Computed values

compound	symmetry	functional	volume [Å³ per atom]
cubic Cd2LiGe	F-43m	MS2	19